C8H6BrNS2 in P21
functional: r²SCAN+rVV10
pressure derivative of the band gap: -175 meV/GPa
theoretical band-gap deformation potential dE_g/d ln V: 2.13 eV
theoretical change in the smallest direct energy gap per unit volumetric strain: 1.42 eV
bulk modulus: 12.2 GPa